Calculated properties

Crystal & Symmetry & Case & Method & Remark & Result \\
\hline
MnN & I4/m, no. 87 & (110) surface plane, 10.5 Å film & DFT (LDA) & - & E_vac − EF 5.7 eV \\
Sr₅Au₄Ge & P4/mmm, no. 123 & substitutional La on the Sr site (site 3 of 3), 1 in 20 & rMS-RPBEl & - & near-Fermi-level density of states (DOS, window half-width ≈ 0.4 eV) 0.570 states/eV per atom \\
NaAuI3 & C2/m & - & hybrid DFT (HSE06) & - & cell volume per atom 39 Å3/atom \\
Mg₂CuInS₄ & I4̄2m, no. 121 & - & PET-OMat-S (machine-learned potential) & - & bulk modulus K 60 GPa \\
WMo & P4/nmm & neutral H interstitial, 32-atom cell, W-rich & hybrid DFT (HSE06) & doubtful: it includes the strain energy of another functional's geometry & E_f 0.6 eV \\
V₈Ni & I4/mmm, no. 139 & (100) surface plane, 17.4 Å film & DFT-PBEsol & doubtful: the cells may be in different spin or electronic states, so their differences needn't come from the stated change & E_vac − EF 4.0 eV \\
4Hb-TaS2 & P63/mmc & - & r²SCAN+D3(BJ) & - & near-Fermi-level density of states (DOS, window half-width ≈ 0.4 eV) 0.524 states/eV per atom \\
Ti₅Mo & P1̄, no. 2 & (110) surface plane, 7.9 Å film & HSEsol & - & E_vac − EF 3.9 eV \\
brownmillerite Ba₂In₂O₅ & - & substitutional Zn on the In site (6-fold site), 1 in 8 & DFT-PBEsol & doubtful: the moment doesn't fit the electron count, so bands are partly filled on this k-mesh & net spin magnetic moment per cell 0.666 μ_B; maximum local spin moment 0.095 μ_B \\
V₆Cr₅In & Immm, no. 71 & - & DFT (LDA) & - & near-Fermi-level density of states (DOS, window half-width ≈ 0.4 eV) 0.920 states/eV per atom \\
HfZrAg & I4mm & (100) surface, 6.4 Å film & hybrid DFT (HSE06) & - & computed bandgap energy 0.0 eV \\
Sr₂IrGe & R3m, no. 160 & substitutional Ni on the Ir site, 25% Ni & DFT (r2SCAN) & - & near-Fermi-level density of states (DOS, window half-width ≈ 0.4 eV) 0.785 states/eV per atom \\
Cu₃Mo₂O₉ & P1̄, no. 2 & substitutional Br on the O site (site 3 of 9), 1 in 18 & HISS & - & computed widest DOS gap near the Fermi level EF 2.726 eV; computed energy gap between occupied and unoccupied states 1.172 eV; net spin magnetic moment per cell 5 μ_B; maximum local spin moment 0.796 μ_B \\
Ga₇NP₃As₃ & Cm, no. 8 & substitutional Si on the P site (site 2 of 3), 1 in 9 & r²SCAN+SOC & doubtful: it includes the strain energy of another functional's geometry & energy of substitution 1.9 eV \\
K₂H₂Co₃V₂O₁₀ & C2/m, no. 12 & - & hybrid DFT (HSE06) & - & maximum local spin moment 2.694 μ_B \\
SrBe2PAs & I4mm & neutral Be vacancy, 25-atom cell & DD-r²SCANH & doubtful & net spin magnetic moment per cell 0.250 μ_B; maximum local spin moment 0.037 μ_B \\
RbHgSbSe₃ & P2₁/c, no. 14 & (001) surface plane, 8.4 Å film & hybrid DFT (HSE06) & - & surface energy per unit area 0.1 J/m^2 \\
LiInI₄O₁₂ & - & substitutional Sn on the I site (site 2 of 2) in a sheet, 1 in 8 & DFT (r2SCAN) & doubtful & ionisation energy 7.3 eV \\
ZrTiSi & I4/mmm, no. 139 & (001) surface plane, 22.0 Å film & r²SCAN+SOC & - & E_vac − EF 3.2 eV \\
MgPb2Sn2S5 & R3m & (11-20) surface, 4.0 Å film & DFT (r2SCAN) & - & ionisation energy 5.1 eV \\
SrZnC₂N₄ & P2₁/m, no. 11 & neutral Sr-site vacancy, 32-atom cell & hybrid DFT (HSE06) & doubtful & computed widest DOS gap near the Fermi level EF 3.704 eV; net spin magnetic moment per cell 2 μ_B \\
H₃CdSI₃ & P1, no. 1 & two-dimensional (2D) nanosheet, 4 layers & GAM & - & conduction-band effective mass 0.40 m_0 \\
Ti₂Mo₃S₁₀ & Cm, no. 8 & two-dimensional (2D) nanosheet, 1 layer & r²SCAN+D3(BJ) & - & electron affinity (EA) 6.2 eV \\
Cs₂Cd₂OSe₂ & C2/m, no. 12 & (010) surface plane, 10.8 Å film & HISS+SOC & - & ionisation energy 5.2 eV \\